Computed values

Task: estimate the revPBE result for a neutral vacancy on the silicon sublattice (site 6 of 14) in ordered Sn₀.₁₂₅Si₀.₈₇₅ (Pm, no. 6) (in the tin-rich limit, using a cell of 32 atoms) (remark: doubtful: it includes the strain energy of another functional's geometry).
Answer: ΔE_f 1.78 eV

Task: estimate the PET-OMat-S (machine-learned potential) result for Ga4Sb3As (P-43m).
Answer: heat of formation -0.17 eV per atom